We ran PW91 on MgCd4S4Se (R3m, no. 160) and found that its ΔE_f is -0.85 eV atom⁻¹.
We ran DFT (PBEsol) on RbGe2AsBr2 (P-6m2) (remark: without LO-TO splitting) and found that its highest-frequency Γ mode without LO–TO splitting is 202 cm⁻¹.